Computed values

brownmillerite-type Sr2In2O5, under uniaxial strain of -0.8% in the [100] direction
functional: r2SCAN+D3(BJ)+SOC
energy relative to the unstrained cell: 0.324 meV/atom
uniaxial stress, positive in tension: -0.841 GPa